LaAl2 (lanthanum dialuminide) (space group I41/amd) by r²SCAN → crystal density 4.15 g/cm^3, formation energy with respect to competing phases 31 meV per atom, atomization energy per atom 4.22 eV per atom, electronic density of states at the Fermi level N(E_F) 0.62 per eV per atom; vs expt.: LaAl2 (Fd-3m): density 4.74 g/cm³ (X-ray density)
CuPdO2 (space group P42/mmc) by r2SCAN+U+rVV10 → crystal density 7.25 g/cm^3, electronic density of states at the Fermi level N(E_F) 0.133 per eV per atom
Ti3NbAs2 (space group Pmm2) by r²SCAN → crystal density 6.62 g/cm^3, atomization energy per atom 5.20 eV per atom, electronic density of states at the Fermi level N(E_F) 0.838 per eV per atom
MoAl2O6 (space group P21/c) by r²SCAN → crystal density 4.46 g/cm^3, formation energy with respect to competing phases 56 meV per atom, atomization energy per atom 6.04 eV per atom